DFT results

When the reaction NH2* + Hacac → acac* + NH3 (Hacac = acetylacetone (enol)) on AlN(0001) surface terminated by NH2 on three quarters of the top Al and by NH3 on the remaining quarter (10 Pa gas pressure, 1.00 nm² cell) is calculated with transition-state theory on HSE06-D3(BJ)//r2SCAN+rVV10 (remark: r2SCAN+rVV10 missed its lab check on sticking probabilities; an upper limit; from a constrained structure, not a true saddle; the polar slab has an unscreened field; with estimated vibrations), the lg(r_net / s⁻¹) per site, competing pathways excluded, T = 150 °C is -39.5, the lg(r_net / s⁻¹) per site, competing pathways excluded, T = 250 °C is -31.9, the lg(r_net / s⁻¹) per site, competing pathways excluded, T = 350 °C is -26.8 and the lg(r_net / s⁻¹) per site, competing pathways excluded, T = 450 °C is -23.0.
We ran transition-state theory on HSE06-D3(BJ)//r2SCAN+rVV10 on the reaction O-H* + SiH4 → O-SiH3* + H2 on amorphous Si2N2O slab bearing NH2 (1.7 nm⁻²), OH (3.4 nm⁻²) and NH (3.4 nm⁻²) (10 Pa gas pressure, 1.18 nm² cell) (remark: r2SCAN+rVV10 missed its lab check on sticking probabilities; its edge-sharing tetrahedra may be unusually reactive; one patch of a glass that a learned potential made; the slab has a lower form) and found that its lg(r_net / s⁻¹) per site, competing pathways excluded, T = 150 °C is -10.4, its lg(r_net / s⁻¹) per site, competing pathways excluded, T = 250 °C is -8.1, its lg(r_net / s⁻¹) per site, competing pathways excluded, T = 350 °C is -6.5 and its lg(r_net / s⁻¹) per site, competing pathways excluded, T = 450 °C is -5.4.
When the reaction BuCCH → C6H9* + H* (by C-H scission, opening one of the surface's Si-O bonds; BuCCH = 1-hexyne) on a-SiO2 (4.1 OH/nm²) (10 Pa gas pressure, 1.45 nm² cell) is calculated with transition-state theory on rev-vdW-DF2//r2SCAN+rVV10 (remark: this method missed its lab check on sticking probabilities; a higher saddle may lie on the way; one patch of a glass that a learned potential made; the product can fall back, so it assumes a further step that takes 1 s; the slab has a lower form; with estimated vibrations), the lg(r_net / s⁻¹) per site, competing pathways excluded, T = 150 °C is -15.4, the lg(r_net / s⁻¹) per site, competing pathways excluded, T = 250 °C is -13.8, the lg(r_net / s⁻¹) per site, competing pathways excluded, T = 350 °C is -13.9 and the lg(r_net / s⁻¹) per site, competing pathways excluded, T = 450 °C is -13.9.
When the reaction MoF6 → MoF5* + F* at a full inhibitor layer of acetic acid (bound by AcOH + NH2* → C2H3O2* + NH3; 4.3 per nm²) on amorphous Si3N4 with 4.3 NH2 and 4.3 NH per nm² (1.16 nm² cell, gas at 10 Pa) is calculated with transition-state theory on r2SCAN+rVV10 (remark: not checked against measurements; from a constrained structure, not a true saddle; its edge-sharing tetrahedra may be unusually reactive; one patch of a glass that a learned potential made; the product can fall back, so it assumes a further step that takes 1 s; the slab has a lower form; with estimated vibrations), the lg(r_net / s⁻¹) per site, competing pathways excluded, T = 250 °C is -3.2, the lg(r_net / s⁻¹) per site, competing pathways excluded, T = 400 °C is -5.5 and the lg(r_net / s⁻¹) per site, competing pathways excluded, T = 550 °C is -7.0.
We ran transition-state theory on optB88-vdW//r2SCAN+rVV10 on the reaction RuO4 → RuO3* + O* at a full inhibitor layer of thiophene (bound by thiophene → C4H3S* + ½ H2; 3.9 per nm²), less one molecule per cell, on bare TiN(100) (1.78 nm² cell, gas at 10 Pa) (remark: not checked against measurements; an unconfirmed saddle; its electronic state is in doubt; other bonds change too; with estimated vibrations) and found that its lg(r_net / s⁻¹) per site, competing pathways excluded, T = 150 °C is 4.3, its lg(r_net / s⁻¹) per site, competing pathways excluded, T = 250 °C is 4.3 and its lg(r_net / s⁻¹) per site, competing pathways excluded, T = 350 °C is 4.2.
We ran transition-state theory on r2SCAN+rVV10 on the reaction O-[C3H9Si]* + MoCl5 → O-MoCl4* + [C3H9Si]Cl at a full inhibitor layer of (dimethylamino)trimethylsilane (bound by SiMe3(NMe2) + H* → SiC3H9* + C2H7N; 2.5 per nm²) on model Ru native oxide: disordered RuO2 overlayer on Ru(0001), 3.8 OH per nm² (10 Pa gas pressure, 1.57 nm² cell) (remark: not checked against measurements; from a constrained structure, not a true saddle; one patch of a glass that a learned potential made; other bonds change too; with estimated vibrations) and found that its lg(r_net / s⁻¹) per site, competing pathways excluded, T = 250 °C is -15.7, its lg(r_net / s⁻¹) per site, competing pathways excluded, T = 400 °C is -12.7 and its lg(r_net / s⁻¹) per site, competing pathways excluded, T = 550 °C is -10.7.
When the reaction CF3COOH → O2CCF3* + H* on Ru(0001) (clean surface) (10 Pa gas pressure, 1.01 nm² cell) is calculated with transition-state theory on r2SCAN+rVV10 (remark: this method missed its lab check on sticking probabilities; assumes that the H is carried off), the lg(r_net / s⁻¹) per site, competing pathways excluded, T = 150 °C is 4.4, the lg(r_net / s⁻¹) per site, competing pathways excluded, T = 250 °C is 4.3, the lg(r_net / s⁻¹) per site, competing pathways excluded, T = 350 °C is 4.3 and the lg(r_net / s⁻¹) per site, competing pathways excluded, T = 450 °C is 4.3.
We ran transition-state theory on ωB97M-V//r2SCAN+rVV10 on the reaction [C6H6N]* + Hf(MeCp)2Me2 → Me* + [C6H6N]Hf(MeCp)2Me (Hf(MeCp)2Me2 = dimethylbis(methylcyclopentadienyl)hafnium) at a full inhibitor layer of aniline (bound by aniline + OH* → C6H6N* + H2O; 4.2 per nm²), less one molecule per cell, on amorphous HfO2 with 6.7 OH per nm² (1.19 nm² cell, gas at 10 Pa) (remark: not checked against measurements; from a constrained structure, not a true saddle; one patch of a glass that a learned potential made; with estimated vibrations) and found that its lg(r_net / s⁻¹) per site, competing pathways excluded, T = 150 °C is -12.0, its lg(r_net / s⁻¹) per site, competing pathways excluded, T = 250 °C is -10.3 and its lg(r_net / s⁻¹) per site, competing pathways excluded, T = 350 °C is -9.2.
When the reaction hexyne → C6H9* + H* (by C-H scission; hexyne = 3-hexyne) on Mo(110) (clean surface) (10 Pa gas pressure, 1.12 nm² cell) is calculated with transition-state theory on rev-vdW-DF2//r2SCAN+rVV10 (remark: this method missed its lab check on sticking probabilities; assumes that the H is carried off), the lg(r_net / s⁻¹) per site, competing pathways excluded, T = 150 °C is 4.5, the lg(r_net / s⁻¹) per site, competing pathways excluded, T = 250 °C is 4.4, the lg(r_net / s⁻¹) per site, competing pathways excluded, T = 350 °C is 4.4 and the lg(r_net / s⁻¹) per site, competing pathways excluded, T = 450 °C is 4.3.
When the reaction Si2H6 → SiH2(SiH3)* + H* (opening one of the surface's Si-Si bonds) on Si(110) slab with one H adsorbed on each Si atom of the top layer (10 Pa gas pressure, 1.25 nm² cell) is calculated with transition-state theory on HSE06-D3(BJ)//r2SCAN+rVV10 (remark: r2SCAN+rVV10 missed its lab check on sticking probabilities; the product can fall back, so it assumes a further step that takes 1 s; with estimated vibrations), the lg(r_net / s⁻¹) per site, competing pathways excluded, T = 150 °C is -24.7, the lg(r_net / s⁻¹) per site, competing pathways excluded, T = 250 °C is -19.8, the lg(r_net / s⁻¹) per site, competing pathways excluded, T = 350 °C is -17.1 and the lg(r_net / s⁻¹) per site, competing pathways excluded, T = 450 °C is -16.3.
When the reaction O-H* + SiH3(nBu) → O-SiH2(nBu)* + H2 (SiH3(nBu) = butylsilane) on a-Al2O3 (7.2 OH/nm²) (10 Pa gas pressure, 1.11 nm² cell) is calculated with transition-state theory on r2SCAN+rVV10 (remark: this method missed its lab check on sticking probabilities; a higher saddle may lie on the way; includes a surface proton's move; one patch of a glass that a learned potential made; the slab has a lower form), the lg(r_net / s⁻¹) per site, competing pathways excluded, T = 150 °C is -2.4, the lg(r_net / s⁻¹) per site, competing pathways excluded, T = 250 °C is -2.4, the lg(r_net / s⁻¹) per site, competing pathways excluded, T = 350 °C is -2.4 and the lg(r_net / s⁻¹) per site, competing pathways excluded, T = 450 °C is -2.4.
We ran transition-state theory on optB88-vdW//r2SCAN+rVV10 on the reaction Hf(NEtMe)4 → C12H31HfN4* + H* (by C-H scission; Hf(NEtMe)4 = tetrakis(ethylmethylamido)hafnium) at a full inhibitor layer of acetic acid (bound by AcOH → C2H3O2* + ½ H2; 7.4 per nm²) on W(110) (clean surface) (10 Pa gas pressure, 1.48 nm² cell) (remark: not checked against measurements; from a constrained structure, not a true saddle; the final products' energy is unknown; the inhibitors move aside, over an unknown barrier; with estimated vibrations) and found that its lg(r_net / s⁻¹) per site, competing pathways excluded, T = 150 °C is -42.8, its lg(r_net / s⁻¹) per site, competing pathways excluded, T = 250 °C is -36.0 and its lg(r_net / s⁻¹) per site, competing pathways excluded, T = 350 °C is -31.4.
When the reaction Si-H* + MoOCl4 → Si-(MoOCl4·H)* on H-passivated 4H-SiC(0001) with one H atom per top-layer Si (10 Pa gas pressure, 0.98 nm² cell) is calculated with transition-state theory on rev-vdW-DF2//r2SCAN+rVV10 (remark: this method missed its lab check on sticking probabilities; an electron probably moves on adsorption; on the hexagonally stacked one of this polytype's two terraces; the product can fall back, so it assumes a further step that takes 1 s), the lg(r_net / s⁻¹) per site, competing pathways excluded, T = 150 °C is -15.3, the lg(r_net / s⁻¹) per site, competing pathways excluded, T = 250 °C is -12.6, the lg(r_net / s⁻¹) per site, competing pathways excluded, T = 350 °C is -11.9 and the lg(r_net / s⁻¹) per site, competing pathways excluded, T = 450 °C is -12.0.
When the reaction O-H* + HfCl4 → O-HfCl3* + HCl at a full inhibitor layer of butylphosphonic acid (bound by BuPO3H2 + OH* → PC4H10O3* + H2O; 4.7 per nm²), less one molecule per cell, on a-Ta2O5 (4.7 OH/nm²) (10 Pa gas pressure, 1.27 nm² cell) is calculated with transition-state theory on optB88-vdW//r2SCAN+rVV10 (remark: not checked against measurements; an unconfirmed saddle; one patch of a glass that a learned potential made; the reference layer relaxed to a lower form; the slab has a lower form; with estimated vibrations), the lg(r_net / s⁻¹) per site, competing pathways excluded, T = 150 °C is -12.8, the lg(r_net / s⁻¹) per site, competing pathways excluded, T = 250 °C is -7.9 and the lg(r_net / s⁻¹) per site, competing pathways excluded, T = 350 °C is -4.8.
We ran transition-state theory on HSE06-D3(BJ)//r2SCAN+rVV10 on the reaction C6H6N* + H2 → aniline + H* at a full inhibitor layer of aniline (bound by aniline + OH* → C6H6N* + H2O; 4.2 per nm²) on Cu2O(100) with 5.6 bridging OH/nm² (model of native copper oxide) (10 Pa gas pressure, 1.43 nm² cell) (remark: r2SCAN+rVV10 missed its lab check on layers' densities and losses; a higher saddle may lie on the way; a lower path may exist) and found that its lg(r_net / s⁻¹) per site, competing pathways excluded, T = 150 °C is -16.4, its lg(r_net / s⁻¹) per site, competing pathways excluded, T = 250 °C is -12.7, its lg(r_net / s⁻¹) per site, competing pathways excluded, T = 350 °C is -10.1 and its lg(r_net / s⁻¹) per site, competing pathways excluded, T = 450 °C is -8.2.
We ran transition-state theory on optB88-vdW//r2SCAN+rVV10 on the reaction [C6H6N]* + Ru(EtCp)2 → EtCp* + [C6H6N]Ru(EtCp) (Ru(EtCp)2 = bis(ethylcyclopentadienyl)ruthenium) at a full inhibitor layer of aniline (bound by aniline → C6H6N* + ½ H2; 5.4 per nm²) on bare Cu(111) (1.48 nm² cell, gas at 10 Pa) (remark: not checked against measurements; a surface atom is drawn up, over an unknown barrier; from a constrained structure, not a true saddle; the final products' energy is unknown; with estimated vibrations) and found that its lg(r_net / s⁻¹) per site, competing pathways excluded, T = 150 °C is -25.9, its lg(r_net / s⁻¹) per site, competing pathways excluded, T = 250 °C is -21.1 and its lg(r_net / s⁻¹) per site, competing pathways excluded, T = 350 °C is -17.7.